First-principles data

Q: What does r2SCAN+rVV10 give for Sn4AsSe3 (I4/mmm)?
A: The unscreened Drude plasma energy is 3.94 eV, the unscreened plasma energy (minimum over polarisation directions) is 2.93 eV, the lowest plasmon energy is 15.77 eV, the opaque-surface solar absorptance α_sol is 39 %, the luminous transmittance of a 10 nm thick film is 9 % and the spectral width of the hyperbolic regime is 0.00 eV.

Task: estimate the r²SCAN result for Sr2Pd3AuSb4 (strontium palladium gold antimonide) (P-4m2).
Answer: unscreened Drude plasma energy 4.20 eV, unscreened plasma energy (minimum over polarisation directions) 3.56 eV, lowest plasmon energy 13.34 eV, −ε1/ε2 at 633 nm 0.53, opaque-surface solar absorptance α_sol 42 % and luminous transmittance of a 10 nm thick film 49 %

Task: estimate the r²SCAN result for intermetallic Pd3Au3In (R-3m).
Answer: unscreened Drude plasma energy 4.56 eV, unscreened plasma energy (minimum over polarisation directions) 3.93 eV, −ε1/ε2 at 633 nm 0.51, opaque-surface solar absorptance α_sol 36 %, luminous transmittance of a 10 nm thick film 30 % and spectral width of the hyperbolic regime 0.00 eV

Task: estimate the r²SCAN result for intermetallic Hf2TaRh5 (Pbam).
Answer: unscreened Drude plasma energy 2.87 eV, unscreened plasma energy (minimum over polarisation directions) 2.53 eV, lowest plasmon energy 11.38 eV, opaque-surface solar absorptance α_sol 44 %, luminous transmittance of a 10 nm thick film 21 % and spectral width of the hyperbolic regime 0.00 eV

Task: estimate the r2SCAN+rVV10 result for intermetallic Ba3Pd2Bi3 (Cmcm).
Answer: unscreened Drude plasma energy 2.32 eV, unscreened plasma energy (minimum over polarisation directions) 2.05 eV, lowest plasmon energy 10.88 eV, opaque-surface solar absorptance α_sol 59 %, luminous transmittance of a 10 nm thick film 39 % and spectral width of the hyperbolic regime 0.00 eV

Task: estimate the r²SCAN result for isoferroplatinum (FePt3).
Answer: unscreened Drude plasma energy 4.28 eV, −ε1/ε2 at 633 nm 0.46, opaque-surface solar absorptance α_sol 29 %, luminous transmittance of a 10 nm thick film 11 % and average interband dielectric loss factor ε″ over the 800–2500 nm band 67

Q: What does r²SCAN give for Nb10Ge7 (niobium germanide) (P-31m)?
A: The unscreened Drude plasma energy is 2.74 eV, the lowest plasmon energy is 20.61 eV, the opaque-surface solar absorptance α_sol is 42 %, the luminous transmittance of a 10 nm thick film is 24 %, the spectral width of the hyperbolic regime is 0.00 eV and the average interband dielectric loss factor ε″ over the 800–2500 nm band is 46.

Q: What does r²SCAN give for BaMgZnSi2 (barium magnesium zinc silicide) (I-4m2)?
A: The unscreened Drude plasma energy is 2.52 eV, the unscreened plasma energy (minimum over polarisation directions) is 2.33 eV, the lowest plasmon energy is 12.54 eV, the opaque-surface solar absorptance α_sol is 53 %, the luminous transmittance of a 10 nm thick film is 21 % and the spectral width of the hyperbolic regime is 0.00 eV.